Compound & Theory & Formation energy per atom [eV/atom] \\
\hline
A15 Nb$_{3}$Ga & DFT-HSE06 & -0.25 \\